solid Fe(C4H6O2)(CO)4 (C4H6O2 has SMILES C=CC(=O)OC), molecular crystal, space group P21/c, 4 formula units per primitive cell; rev-vdW-DF2; average Fe-C bond distance: 1.897 Å; smallest intermolecular O–H separation: 2.35 Å; smallest intermolecular O–C separation: 3.12 Å; shortest intermolecular C···C distance: 3.41 Å; smallest intermolecular Fe–O separation: 3.81 Å